DFT-PBE gives Ru a bulk modulus B of 318 GPa. In experiments on Ru (P63/mmc), the bulk modulus is 320.8 GPa (298 K, isothermal).

DFT-PBEsol predicts that Al2ScN3 (P3m1) (+1.5% uniaxial strain along [1-100]) has a lowest optical phonon frequency at Γ (imaginary shown as negative) of 81.66 cm⁻¹, a mean electronic dielectric constant ε∞ of 5.541 and a long-wavelength refractive index n∞ averaged over polarisation directions of 2.354.

DFT (LDA) predicts that TlScF4 (P4/mmm) (+3% axial strain in the [001] direction) has a mean atomic volume of 17.0 A^3/atom.

PET-MAD-S 1.6 (machine-learned potential) gives Al3Ga3N4As2 (P3m1) (remark: without LO-TO splitting) a highest optical phonon frequency at Γ of 768 cm⁻¹.

HSE06@PBE gives B1 KI (-1% axial strain in the [110] direction) a calculated Eg^dir of 4.893 eV. In experiments on unstrained KI (rocksalt, Fm-3m), the band gap is 6.0 eV.

PBE+D3(BJ) predicts that Al4Se3S (P3m1) (-0.5% uniaxial strain along [11-20]) has an a of 3.683 angstrom, a c lattice constant of 16.18 angstrom, a mass per unit volume of 3.303 g/cc, a nearest-neighbor distance averaged over all atoms of 2.415 angstrom, a shortest Se–neighbor distance in the first coordination shell of 2.437 angstrom and a maximum distance from Se to its first-shell neighbors of 2.440 angstrom.

DFT-PBEsol predicts that RuFe3Si4 (R3) (-0.5% biaxial strain in the (0001) plane) has an a of 6.305 angstrom, a c lattice constant of 7.811 angstrom, a mass per unit volume of 7.056 g/cc, a nearest-neighbor distance averaged over all atoms of 2.277 angstrom, a shortest Si–neighbor distance in the first coordination shell of 2.265 angstrom and a maximum distance from Si to its first-shell neighbors of 2.862 angstrom.

DFT-PBEsol predicts that ordered Ge0.25Si0.75 (C2/m) (at 3 GPa) has a mean atomic volume of 20.1 A^3/atom.

PBE+U gives Dy6Eu4Si17 (Imm2) an enthalpy of formation of -0.55 eV atom⁻¹.

DFT-PBE predicts that BaSrRu2O6 (Amm2) (under biaxial strain of +1% in the (010) plane, other dimensions fixed) has a mean density of states in a window of roughly ±0.2 eV centred on EF of 0.694 states/eV per atom, an energy relative to the unstrained structure of 3.060 meV/atom and an average of the two in-plane principal stresses (tension taken as positive) of 3.525 GPa.

vdW-DF-cx gives w-BN (P63mc) (-0.8% biaxial strain in the (11-20) plane) an average electron effective mass of 0.41 m₀.

DFT (LDA) gives La2Ni2In (P4/mbm) a mean density of states in a window of roughly ±0.2 eV centred on EF of 0.654 states/eV per atom.

revPBE gives SnS (Fm-3m) (on the lattice of GeS) (remark: doubtful: the k-points may have missed a band edge, or a crossing of bands) a calculated Eg^dir of 0.446 eV. Measurements on unstrained SnS (orthorhombic, Pnma) find a smallest direct gap of 1.3 eV.

SevenNet-l3i5 (machine-learned potential) predicts that TlIn2P3 (P3m1) has a lowest optical phonon frequency at Γ (imaginary shown as negative) of 46.94 cm⁻¹.

SevenNet-l3i5 (machine-learned potential) gives LaYO3 (P3m1) a mean atomic volume of 15.3 A^3/atom.

TPSS gives a sheet of WMoS4 a valence band maximum below the vacuum level of 5.85 eV.